When Pr2O2S in P-3m1 (+1% biaxial strain in the (11-20) plane) is calculated with DFT (r2SCAN), the largest single-site spin moment (m_max) is 1.835 Bohr magnetons.

We ran AM05 on rock-salt SnSe in Fm-3m (+2.25% biaxial strain in the (111) plane) and found that its E_strained − E_unstrained is 6.641 meV/atom and its average in-plane normal stress (+ tensile, − compressive) is 1.706 GPa.

We ran HISS+SOC on rhombohedral TaTiCo₃Cu in #160 (+0.8% strain applied along the [0001] axis) and found that its density of electronic states g(E) within roughly 0.2 eV on either side of the Fermi level is 0.555 states/eV per atom, its E_strained − E_unstrained is 0.739 meV/atom and its stress along the uniaxial loading direction (positive for tension) is 2.373 GPa.

When monoclinic CdGeI₄ in #12 is calculated with rev-vdW-DF2, the ⟨d_NN⟩ (I site, 3-fold coordination) is 3.018 Å.

We ran DFT (r2SCAN) on trigonal HgZn₃Se₃Te in #156 and found that its E_form is -0.59 eV atom⁻¹.

When delafossite AgScO₂ in #166 is calculated with DFT (r2SCAN), the mean atomic volume is 13.8 A^3/atom.

We ran DFT (PBEsol) on Cu2C2N2SeS in Pm and found that its electron effective mass is 1.69 m0.

When orthorhombic GdPdAl in #62 is calculated with hybrid DFT (HSE06), the E_form is -0.95 eV atom⁻¹.

When Nb3Fe2Cu in P4/mmm is calculated with DFT (r2SCAN), the density of electronic states g(E) within roughly 0.2 eV on either side of the Fermi level is 0.830 states/eV per atom, the spin polarization near the Fermi level is 34.31 % and the largest single-site spin moment (m_max) is 1.911 Bohr magnetons.

When monoclinic Fe₂PtPd₄Ni₅ in #6 (+1.5% equibiaxial strain in (001)) is calculated with EAM (force field), the E_strained − E_unstrained is 4.210 meV/atom and the average in-plane normal stress (+ tensile, − compressive) is 3.503 GPa.

When orthorhombic Cu₂SnS₂Te in #44 is calculated with DFT (PBEsol), the E_form is -0.25 eV atom⁻¹.

We ran rev-vdW-DF2 on trigonal CdSiS in #156 and found that its E_form is -0.08 eV atom⁻¹.